DFT results

According to r2SCAN+D3(BJ)-ATM, GaPtMg2O6 [R3] has an electronic DOS in a window of about ±0.4 eV centered on the Fermi energy of 0.439 states/eV per atom.
According to GFN1-xTB (tight binding), Al4As3Sb [Pmm2] (-0.5% biaxial strain in the (001) plane) has an E_strain of 0.257 meV per atom and a mean biaxial stress (tension positive) of -0.377 GPa.